Simulation summary

r2SCAN+rVV10 gives orthorhombic SrAu4 in Cmmm, orthorhombic a ρ_calc of 12.73 g/cc, an atomisation energy per atom of 3.84 eV per atom and a DOS(EF) of 0.335 per eV per atom.

DFT-r2SCAN predicts that orthorhombic CsAgCl2 has a magnetization M of 0.00 Bohr magnetons per atom.

In the lab, MgB4 (Pnma) shows a formation enthalpy of -25.1 kcal/mol, or -0.218 eV/atom (298 K, high-temperature equilibrium). DFT-r2SCAN gives monoclinic MgB4 in C2/m, monoclinic a formation energy per atom of -0.16 eV per atom.

DFT-r2SCAN gives trigonal Ti2Hg5C in P-3m1, trigonal a ρ_calc of 12.11 g/cc, an E_hull (compound itself excluded from the hull) of 32 meV per atom, an atomisation energy per atom of 2.73 eV per atom and a DOS(EF) of 0.56 per eV per atom.

DFT-r2SCAN gives Li4Ni3Zn3 in R3m a magnetization M of 0.00 Bohr magnetons per atom.

DFT-PBE gives tetragonal NiPdSb in P4/nmm, tetragonal a magnetization M of 0.00 Bohr magnetons per atom.

DFT-HSE06 gives hexagonal KNbO2 in P-6m2, hexagonal a calculated energy band gap of 1.79 eV.

r2SCAN with independent particles and HSE06's gap predicts that trigonal Na2HfF6 in P-31m, trigonal (gap: HSE06, wavelength: 589, thickness: 500) has an IPA optical dielectric constant of 2.04.

DFT-HSE06 predicts that LiGe2Cl3 in P-3m1 has a calculated minimum vertical gap between the valence and conduction bands of 1.22 eV.

DFT-HSE06 predicts that BiCdO2Cl in P21/m has a calculated energy band gap of 4.15 eV.

Measurements on PbZrO3 (Pbam) find a density of 8.3 g/cm³. DFT-r2SCAN predicts that PbZrO3 in R3c has a ρ_calc of 7.89 g/cc, an E_hull (compound itself excluded from the hull) of 33 meV per atom and an atomisation energy per atom of 6.12 eV per atom.

DFT-r2SCAN gives RhSn in P21/c a ρ_calc of 10.71 g/cc, an E_hull (compound itself excluded from the hull) of 57 meV per atom, an atomisation energy per atom of 4.78 eV per atom and a DOS(EF) of 0.26 per eV per atom.

DFT-r2SCAN predicts that orthorhombic Pr2ScRhO6 in Pmc21, orthorhombic has a high-frequency dielectric constant ε∞ of 6.52, a min. optical phonon freq. of 63 cm^-1, a maximum phonon frequency ω_max at Γ (with NAC) of 687 cm^-1, a maximum principal refractive index n_max of 2.67 and a largest principal component of the Born dynamical charge on scandium of 4.93 e.

DFT-r2SCAN gives rhombohedral Th2B in R-3m, rhombohedral a formation energy per atom of -0.07 eV per atom.

r2SCAN+D4 gives monoclinic BiBr3 in P21/c, monoclinic a minimum splitting between the top two valence bands near the VBM of 0.00 eV, a minimum eigenvalue of the hole effective-mass tensor of 2.45 m0, a highest hole effective mass in any crystal direction of 12.11 m0, an energy separation to the next band at the valence band maximum of 0.10 eV and an average in-plane me* of 0.52 m0.

r2SCAN+rVV10, for one domain at 0 K gives CsBe2Cl5 in P31m an unsigned longitudinal piezoelectric modulus d in the c direction of 10.3 pC/N.

DFT-r2SCAN gives tetragonal K2Pd3IrTe4 in P-4m2, tetragonal a magnetization M of 0.00 Bohr magnetons per atom.

r2SCAN+rVV10 gives cubic TiIrP in F-43m, cubic a calculated minimum vertical gap between the valence and conduction bands of 1.81 eV.

Boltzmann equation in PET-MAD, on a structure that the potential relaxed and DFT didn't predicts that monoclinic Bi2ScSe4Br in C2/m, monoclinic (temperature: 300) has a relative coherence contribution to the lattice thermal conductivity at 300 K (BTE, machine-learned potential) of 10 %, a four-phonon scattering fraction for heat-carrying phonons at 300 K (BTE, MLIP) of 19 % and a MLIP-BTE mean free path Λ50 at 50% thermal conductivity accumulation at 300 K of 4.9 nm.

r2SCAN+rVV10, averaged at 300 K gives hexagonal LiBaSb in P63/mmc, hexagonal an avg. mh* of 0.428 m0.

DFT-r2SCAN predicts that cubic Li2AlGe in F-43m, cubic has a ρ_calc of 2.94 g/cc, an atomisation energy per atom of 2.78 eV per atom and a DOS(EF) of 0.58 per eV per atom.

DFT-r2SCAN predicts that orthorhombic AgInGeSe4 in Pnma, orthorhombic has a ρ_calc of 5.66 g/cc, an E_hull (compound itself excluded from the hull) of 90 meV per atom, an atomisation energy per atom of 3.11 eV per atom and a DOS(EF) of 0.03 per eV per atom.

PBEsol with independent particles and PBEsol's gap, where absorption reaches 1 per μm predicts that tetragonal In2TeSe2 in I41md, tetragonal (gap: own, wavelength: 589, thickness: 500) has an optical absorption edge taken at α = 1 μm⁻¹ of 1.36 eV.

DFT-PBEsol predicts that cubic LiPdPtAl in F-43m, cubic has a ρ_calc of 10.58 g/cc and a DOS(EF) of 0.37 per eV per atom.